Calculated properties

ScRhNi₂ (P4/mmm, no. 123) (constrained to the ScRhPt₂ lattice) was studied in DFT (r2SCAN), where its lowest optical-branch frequency at the BZ center (negative for an imaginary mode) equals 97.38 cm^-1.

Within hybrid DFT (HSE06), SrMgO₂ (P4/nmm, no. 129) is found to have a theoretical direct band gap of 5.011 eV.